DFT results

compound, theory, remark, result
I4/mmm Ba2HfS4(110) on I-42d CuInSe2(101), r2SCAN+rVV10, -, interfacial work of separation 0.655 J/m²; smallest cross-interface atomic separation 2.48 Å; interface dipole Δ -0.639 eV
RbLuS2 (0001)/cubic ZnS (111)A interface, r2SCAN+rVV10, -, interfacial work of separation 0.257 J/m²; smallest cross-interface atomic separation 3.43 Å; interface dipole Δ -2.67 eV
Pm-3m ScPt(110) on P6/mmm LaGa2(0001), r2SCAN+rVV10, -, interfacial work of separation 2.46 J/m²; smallest cross-interface atomic separation 2.51 Å; contact potential difference Φ(film) − Φ(substrate) -0.649 eV
Ir2Si (010)/triclinic HfZrO4 (001) [baddeleyite (001)] interface, r2SCAN+rVV10, this method failed a lab check: work of separation, interfacial work of separation 1.61 J/m²
"P63/mmc C(0001) on R-3 MgPdF6(21-3-2), fit 2", r2SCAN+rVV10, this method failed a lab check: work of separation, interfacial work of separation 0.346 J/m²
"RuSb2 (010)/SnO2 (101) interface, coincidence cell 3", r2SCAN+rVV10, -, interfacial work of separation 1.02 J/m²; smallest cross-interface atomic separation 1.96 Å; interface dipole Δ -1.46 eV
"AlInN2 (010) [wurtzite (10-10)]/GaP (100) interface, coincidence cell 2", r2SCAN+rVV10, -, interfacial work of separation 1.95 J/m²; smallest cross-interface atomic separation 1.90 Å; interface dipole Δ -0.198 eV
Ta2C (10-10)/orthorhombic BiVO4 (010) interface, r2SCAN+rVV10, this method failed a lab check: work of separation, interfacial work of separation 3.09 J/m²
hexagonal C (0001)/LiO (0001) interface, r2SCAN+rVV10, this method failed a lab check: work of separation, interfacial work of separation 0.430 J/m²
TiO2 (112) (I41/amd)/cubic PbTiO3 (100) interface, r2SCAN+rVV10, -, interfacial work of separation 1.54 J/m²; smallest cross-interface atomic separation 1.85 Å; interface dipole Δ 1.41 eV
TaSe3 (001)/WS2 (0001) interface, r2SCAN+rVV10, this method failed a lab check: work of separation, interfacial work of separation 0.267 J/m²
TaMoN (001)/Ru (10-10) interface, r2SCAN+rVV10, -, interfacial work of separation 2.93 J/m²; smallest cross-interface atomic separation 2.18 Å; contact potential difference Φ(film) − Φ(substrate) -2.05 eV